Compound; Symmetry; System; Method; Remark; Result
Al4O8Sn; C2/m; -; PBEsol; -; "hole mass (harmonic mean over directions) 4.361 m_e; shear modulus (Hill average) 87.30 GPa; Young's modulus (Hill average) 223.2 GPa; Poisson's ratio (Hill average) 0.278; longitudinal speed of sound in a polycrystal 8.162 km/s"
O6Pb3S; Cmcm; -; r2SCAN+rVV10; doubtful; hole mass (harmonic mean over directions) 4.241 m_e
Pb2MgMoO6; I4/m; -; LDA; doubtful; hole mass (harmonic mean over directions) 0.733 m_e
N2OSi2; Cmc2_1; +3% biaxial strain in the (010) plane, other dimensions held; r2SCAN; -; hole mass (harmonic mean over directions) 1.931 m_e
Ca2O6SnZr; I4/m; -; PBEsol; doubtful; hole mass (harmonic mean over directions) 1.441 m_e
O6Pb2TiZr; Amm2; -1% uniaxial strain along [100]; vdW-DF-C09; doubtful; hole mass (harmonic mean over directions) 0.550 m_e
LaCo3B4O12; R32; +1% biaxial strain in the (0001) plane; LAK; doubtful; hole mass (harmonic mean over directions) 2.541 m_e
Hf2LaNaO6; I-42m; -; PBE; -; hole mass (harmonic mean over directions) 1.232 m_e